Simulation summary

DFT-PBEsol predicts that stannite-type copper cadmium tin selenide ((001) in-plane biaxial strain of +1%, no out-of-plane cell relaxation) has an energy relative to the unstrained cell of 1.328 meV/atom.
PET-MAD-S 1.6 (machine-learned potential) gives α-germanium telluride [R3m, #160] (uniaxial [11-20] strain of +0.5%) an energy relative to the unstrained cell of 0.136 meV/atom and a uniaxial stress, positive in tension of 0.307 GPa.